Simulation summary

Ag2CdGeS4 (space group Pna2_1) by DD-r2SCANH with spin-orbit coupling -> excess of the least direct gap over the band gap by DD-r2SCANH 0.00 eV